DFT results

HISS run on TiRu3 (space group P63/mmc) finished: V/N = 13.6 Å3/atom
r2SCAN+rVV10 run on Hf2Sn (space group Cmmm), -1% biaxial strain in the (100) plane finished: theoretical band gap = 0.00 eV
optPBE-vdW run on Sc2SbS (space group P-6m2) finished: average DOS within approximately ±0.2 eV of the Fermi level = 0.533 states/eV per atom, mean Fermi velocity ⟨vF⟩ = 3.691 10⁵ m/s
PBEsol+DMFT run on BaTiS3 (space group R-3c) finished: highest long-lived on-site d-electron moment in the paramagnetic (PM) phase = 0.028 Bohr magnetons, maximum short-time (τ = 0) d-shell moment = 1.463 Bohr magnetons